TiMoCu [P4/nmm], -0.75% biaxial strain in the (100) plane by LAK -> electronic DOS in a window of about ±0.2 eV centered on the Fermi energy 0.467 states/eV per atom
ordered Sc3Ta0.5Nb0.5O [Fm-3m] by LDA -> electronic DOS in a window of about ±0.2 eV centered on the Fermi energy 1.100 states/eV per atom
Pt3PdSi2 [C222] by HSE12s -> electronic DOS in a window of about ±0.2 eV centered on the Fermi energy 0.220 states/eV per atom
HfTiNbCu [P4mm] by HSE06 -> electronic DOS in a window of about ±0.2 eV centered on the Fermi energy 0.859 states/eV per atom, mean Fermi velocity ⟨vF⟩ 4.137 10⁵ m/s
HfLuB4 [Pmmm] by LDA -> electronic DOS in a window of about ±0.2 eV centered on the Fermi energy 0.189 states/eV per atom
LaHfRh2 [P4/mmm] by PBEsol -> electronic DOS in a window of about ±0.2 eV centered on the Fermi energy 0.809 states/eV per atom, mean Fermi velocity ⟨vF⟩ 3.281 10⁵ m/s, arithmetic mean of the Voigt and Reuss shear moduli 32.55 GPa, Young's modulus (Voigt–Reuss–Hill average) 90.26 GPa, c11 178.0 GPa, c12 104.2 GPa
MnHgSe2 [R-3m] by r²SCAN -> electronic DOS in a window of about ±0.2 eV centered on the Fermi energy 0.116 states/eV per atom, spin polarization near EF 92.76 %, largest atomic spin magnetic moment 3.383 Bohr magnetons
CaPtBN [P4/nmm], using the CaNiBN cell parameters by rMS-RPBEl -> electronic DOS in a window of about ±0.2 eV centered on the Fermi energy 0.111 states/eV per atom
Sc2HfO [Cmmm] by PBEsol -> electronic DOS in a window of about ±0.2 eV centered on the Fermi energy 0.855 states/eV per atom, mean Fermi velocity ⟨vF⟩ 3.008 10⁵ m/s, arithmetic mean of the Voigt and Reuss shear moduli 60.95 GPa, Young's modulus (Voigt–Reuss–Hill average) 153.5 GPa, ħω_p (directional average) 3.893 eV, directionally averaged resistivity–mean free path product 11.92 10⁻¹⁶ Ω m²
AuAg [P-6m2] by r2SCAN+rVV10 -> electronic DOS in a window of about ±0.2 eV centered on the Fermi energy 0.229 states/eV per atom, mean Fermi velocity ⟨vF⟩ 12.68 10⁵ m/s
YAsTe [P4/nmm], at 1.5 GPa by rev-vdW-DF2 -> electronic DOS in a window of about ±0.2 eV centered on the Fermi energy 0.348 states/eV per atom
ordered Sn0.4Si0.1Ge0.5 [Imm2], -1% biaxial strain parallel to (010) by r²SCAN -> electronic DOS in a window of about ±0.2 eV centered on the Fermi energy 0.050 states/eV per atom, E_strained − E_unstrained 2.101 meV atom⁻¹, avg. in-plane stress (+ = tension) -1.230 GPa
ordered Sn0.25Si0.75 [Pmma] by LDA -> electronic DOS in a window of about ±0.2 eV centered on the Fermi energy 0.116 states/eV per atom
Pt3Au2Cu [P-3m1], uniaxial [1-100] strain of -0.5% by r²SCAN -> electronic DOS in a window of about ±0.2 eV centered on the Fermi energy 0.490 states/eV per atom, E_strained − E_unstrained 0.259 meV atom⁻¹, uniaxial stress σ (positive in tension) -1.098 GPa
ScZn3 [P63/mmc] by HSE06 -> electronic DOS in a window of about ±0.2 eV centered on the Fermi energy 0.354 states/eV per atom
MgMoNi2C [P4/mmm], using the MgFeNi2C cell parameters by PBEsol -> electronic DOS in a window of about ±0.2 eV centered on the Fermi energy 0.903 states/eV per atom, spin polarization near EF -6.78 %, largest atomic spin magnetic moment 0.290 Bohr magnetons
HfCo3B [Pm-3m] by HSE06 -> electronic DOS in a window of about ±0.2 eV centered on the Fermi energy 0.093 states/eV per atom, arithmetic mean of the Voigt and Reuss shear moduli 122.9 GPa, Young's modulus (Voigt–Reuss–Hill average) 315.9 GPa, c11 474.2 GPa, c12 131.1 GPa, c44 98.02 GPa
LaAl [Pm-3m], using the YAl cell parameters by HSEsol -> electronic DOS in a window of about ±0.2 eV centered on the Fermi energy 0.279 states/eV per atom, mean Fermi velocity ⟨vF⟩ 5.242 10⁵ m/s
Mg6CuZn [I4/mmm] by LDA (VWN) -> electronic DOS in a window of about ±0.2 eV centered on the Fermi energy 0.377 states/eV per atom
dhcp Pd [P63/mmc] by r²SCAN (remark: doubtful) -> electronic DOS in a window of about ±0.2 eV centered on the Fermi energy 2.093 states/eV per atom, intraband plasma frequency ωp (E ∥ c) 4.625 eV [expt.: Pd (Fm-3m): plasma energy 6.5 eV (crystalline, Drude fit)]
HfTa3C4 [Pm-3m] by WC -> electronic DOS in a window of about ±0.2 eV centered on the Fermi energy 0.280 states/eV per atom
TaRuAl [I4mm] by LDA -> electronic DOS in a window of about ±0.2 eV centered on the Fermi energy 0.457 states/eV per atom, mean Fermi velocity ⟨vF⟩ 3.175 10⁵ m/s
L12 FePd3 [Pm-3m], at 2.5 GPa by WC -> electronic DOS in a window of about ±0.2 eV centered on the Fermi energy 0.924 states/eV per atom, mean Fermi velocity ⟨vF⟩ 2.953 10⁵ m/s, spin polarization near EF -49.17 %, largest atomic spin magnetic moment 3.312 Bohr magnetons [expt.: FePd3 (Cu3Au type, Pm-3m) at ambient pressure: ordered moment 3.1 μB (for Fe, atomically ordered, neutron diffraction)]
MgZn6In [P-6m2], on the lattice of MgCu6In by HSE06 -> electronic DOS in a window of about ±0.2 eV centered on the Fermi energy 0.245 states/eV per atom